{"compound": "ScTi5", "space_group": "P-62m", "system": "on the lattice of ScZr5", "method": "GGA-PBEsol", "lowest optical-branch frequency at the BZ center (negative for an imaginary mode) [cm⁻¹]": -77.65}
{"compound": "PtNi2Zn", "space_group": "I-4m2", "method": "r²SCAN", "electronic density of states near the Fermi level (within about 0.2 eV) [states/eV per atom]": 0.728, "Fermi velocity averaged over the Fermi surface [10⁵ m/s]": 3.150, "spin polarization near the Fermi level [%]": -64.69, "maximum local spin moment [Bohr magnetons]": 0.866}
{"compound": "wurtzite AlN", "space_group": "P63mc", "system": "-1.2% biaxial strain in the (10-10) plane", "method": "r²SCAN", "lowest optical-branch frequency at the BZ center (negative for an imaginary mode) [cm⁻¹]": 249.4, "isotropic average of the lattice thermal conductivity tensor at room temperature [W/(m K)]": 370.9, "κ_L perpendicular to c at room temperature [W/(m K)]": 382.7, "κ_ph ∥ c at room temperature [W/(m K)]": 347.5, "directionally averaged lattice thermal conductivity at room temperature without isotope scattering [W/(m K)]": 371.4, "experiment": "unstrained AlN (P63mc): thermal conductivity = 180 W/(m K) (substrate ceramic); unstrained AlN (wurtzite, P63mc): thermal conductivity = 180 W/(m K) (ceramic), thermal conductivity = 260 W/(m K)"}
{"compound": "NbMo4", "space_group": "R-3m", "method": "HISS", "calculated E_g [eV]": 0.00}
{"compound": "ScTiZn4Al2", "space_group": "P4/mmm", "method": "r²SCAN", "electronic density of states near the Fermi level (within about 0.2 eV) [states/eV per atom]": 0.426, "spin polarization near the Fermi level [%]": 28.12, "maximum local spin moment [Bohr magnetons]": 0.920}
{"compound": "AgCu7", "space_group": "P4/mmm", "method": "r2SCAN+SOC", "ΔE_f [eV/atom]": 0.05}
{"compound": "Sb2Te2O7", "space_group": "C2/m", "method": "LDA", "hole eff. mass (directional harmonic avg.) [mₑ]": 1.036}
{"compound": "GeFBr", "space_group": "C2/m", "method": "HSE", "calculated E_g [eV]": 3.61}
{"compound": "Hf2Ti2C3", "space_group": "I4/mmm", "system": "on the lattice of Hf2Mo2C3", "method": "AM05", "electronic density of states near the Fermi level (within about 0.2 eV) [states/eV per atom]": 0.428}
{"compound": "NiCuTe", "space_group": "F-43m", "system": "-3% biaxial strain in the (001) plane, other dimensions held", "method": "HSE", "remark": "without LO-TO splitting", "highest phonon wavenumber at q = 0 (without LO–TO splitting) [cm⁻¹]": 251}
{"compound": "ZrRhPtIn", "space_group": "I-4m2", "method": "GGA-PBEsol", "remark": "doubtful", "basal-plane Drude plasma energy ħω_p [eV]": 1.578, "ab-plane ρ × λ [10⁻¹⁶ Ω m²]": 77.41}
{"compound": "CoRuAu2", "space_group": "I-4m2", "system": "on the lattice of RuRhAu2", "method": "HSE12s", "remark": "doubtful: the result may have an error that comes from the set-up or the analysis; without LO-TO splitting", "highest phonon wavenumber at q = 0 (without LO–TO splitting) [cm⁻¹]": 365}
{"compound": "Fr2KScBr2Cl4", "space_group": "I4/mmm", "method": "r2SCAN+SOC", "average volume per atom [Å3/atom]": 34.9}
{"compound": "Al2In2PAsSb2", "space_group": "Cm", "system": "-0.5% uniaxial strain along [100]", "method": "r²SCAN", "energy difference ΔE with respect to the unstrained lattice [meV atom⁻¹]": 0.217, "stress along the uniaxial loading direction (positive for tension) [GPa]": -0.497}
{"compound": "RuRhPt4Al6", "space_group": "I4/mmm", "method": "GGA-PBEsol", "electronic density of states near the Fermi level (within about 0.4 eV) [states/eV per atom]": 0.286}
{"compound": "IBr3", "space_group": "P-1", "method": "r2SCAN+D3(BJ)", "calculated E_g [eV]": 1.25}